GLLB-SC run on A-type yttrium(III) oxide, biaxial ε∥ = +1.6%, (0001) plane finished: calculated direct gap Eg,dir = 7.638 eV; vs experiment: unstrained Y2O3 (Ia-3): band gap = 5.6 eV (approximate value)
DD-RSH-CAM run on palmierite-type strontium orthovanadate, biaxial ε∥ = -1.2%, (0001) plane finished: calculated direct gap Eg,dir = 7.437 eV; vs experiment: unstrained Sr3V2O8 (rhombohedral, R-3m): optical gap = 3.85 eV (fundamental absorption boundary, optical absorption)